[r²SCAN] AlNbO4 (aluminum orthoniobate) [Pbcn, orthorhombic], neutral niobium-on-aluminum antisite defect (NbAl), 48-atom cell, from the pure elements: ΔEf = 3.15 eV
[PET-OMAD-S (machine-learned potential)] HfZrWMo3 [R3m, rhombohedral], neutral molybdenum-on-hafnium antisite defect (MoHf), 24-atom cell, from the pure elements: ΔEf = 1.63 eV
[PET-OMat-S (machine-learned potential)] Ga4AsSb3 [P3m1, trigonal], neutral arsenic-on-gallium antisite defect (AsGa) (site 4 of 4), 32-atom cell, from the pure elements: ΔEf = 1.27 eV
[PET-OMAD-S (machine-learned potential)] ScGe2SbTe5 [P3m1, trigonal], neutral antimony-on-germanium antisite defect (SbGe) (site 1 of 2), 36-atom cell, from the pure elements (remark: doubtful: it includes the strain energy of another functional's geometry): ΔEf = 0.19 eV
[SevenNet-0 (machine-learned potential)] Li16Nb2N8O [R-3, rhombohedral], neutral interstitial fluorine atom (F_i), 27-atom cell, from the pure elements: ΔEf = -2.62 eV
[GGA-PBEsol] HfSiC2 [P3m1, trigonal], neutral silicon-site vacancy (VSi) (site 1 of 3), 36-atom cell, from the pure elements (remark: doubtful): ΔEf = 7.06 eV
[GGA-PBEsol] Cd3Zn3S2Te4 [P3m1], neutral S interstitial, 36-atom cell, from the pure elements: ΔEf = 0.98 eV
[r2SCAN+D4] AgCuAl [Imm2, orthorhombic], neutral aluminum-on-copper antisite defect (AlCu), 27-atom cell, from the pure elements: ΔEf = 0.48 eV
[GGA-PBEsol] Ga2PSb [R3m, rhombohedral], neutral gallium-site vacancy (VGa) (next to 3 P and 1 Sb), 32-atom cell, from the pure elements (remark: doubtful): ΔEf = 1.92 eV
[GGA-PBEsol] TaSi3C2Ge2 [Pm, monoclinic], neutral interstitial copper atom (Cu_i), 32-atom cell, from the pure elements (remark: doubtful: it includes the strain energy of another functional's geometry): ΔEf = 0.01 eV
[GGA-PBE] Li11Mg [P-6m2], neutral Li vacancy (site 2 of 6), 48-atom cell, Li-rich (remark: doubtful: it includes the strain energy of another functional's geometry): ΔEf = 0.52 eV
[GGA-PBEsol] Si2CGe [Pmm2, orthorhombic], neutral interstitial germanium (Ge_i), 32-atom cell, from the pure elements (remark: doubtful): ΔEf = 0.94 eV
[PET-OMAD-S (machine-learned potential)] TaSiCSn [Pmm2, orthorhombic], neutral tin-site vacancy (VSn), 32-atom cell, from the pure elements: ΔEf = 0.34 eV
[GGA-PBEsol] TiWAl6 [C2/m], neutral Ti-on-Al antisite (next to 8 Al, 2 Ti and 2 W), 24-atom cell, from the pure elements: ΔEf = 0.03 eV
[SevenNet-0 (machine-learned potential)] 3R-CaSi2 [R-3m], neutral Si vacancy, 48-atom cell, Si-rich: ΔEf = 1.87 eV
[r²SCAN] HfZr2TiN4 [Pmm2, orthorhombic], neutral nitrogen-site vacancy (VN) (site 2 of 4), 32-atom cell, from the pure elements: ΔEf = 3.68 eV